Simulation summary

Calculations on the etch step (*O)3Si(OH) + HF(g) + H2O(g) → (*O)2SiF(OH) + *OH + H2O(g) (HF breaking the Si-O back bond, with H2O as the proton's relay) on amorphous SiO₂ with an OH coverage of 4.1 nm⁻² (Si site with initial Si–O bond lengths of 1.60, 1.63, 1.64 and 1.64 Å, cell area 1.45 nm²) with ωB97M-V//r2SCAN+rVV10 (remark: not checked against measurements; one patch of a glass that a learned potential made; one site of one small amorphous model; the surface is metastable, as it has a lower form) yield a co-adsorption energy of both molecules before reaction (negative if bound) of -1.22 eV, a reaction energy (from the separated reactants to the separated products) of 0.05 eV, a reaction energy (from the separated reactants to the separated products, at the best site found) of -1.64 eV and a reaction energy (from the separated reactants to the adsorbed products, before desorption) of -0.65 eV.

Calculations on the etch step (*N)SiF3 + HCl(g) + NH3(g) → *NH + NH3(g) + SiClF3(g) (HCl breaking the last Si-N back bond, with NH3 as the proton's relay; once the site has reacted with 2 HF) on β-Si₃N₄(0001) surface with 6.0 NH₂ groups and 6.0 NH groups per nm² (in-plane cell area of 1.50 nm²) with r2SCAN+rVV10 (remark: not checked against measurements; a proton is already shared or passed in the adsorbed state) yield a co-adsorption energy of both molecules before reaction (negative if bound) of -1.76 eV.